First-principles data

Calculations on the bimolecular gas-phase abstraction step H + Ta(CH3)3Cl2 → Ta(CH3)3Cl + HCl with ωB97X-D3(BJ) yield a Hirshfeld charge on the Ta in the first product of 0.62 e, a H-Cl distance (new bond in the second product) of 1.28 Å and a H-Cl Mayer bond order (new bond in the second product) of 0.99. With ωB97X-D3(BJ), we obtain for the gas-phase abstraction Ta((CH3)3CN)(N(CH3)2)3 + H → Ta(CH3C(CH2)(CH3)N)(N(CH3)2)3 + H2 a Hirshfeld charge on the Ta in the first product of 0.67 e, a H-H distance (new bond in the second product) of 0.76 Å and a H-H Mayer bond order (new bond in the second product) of 1.00.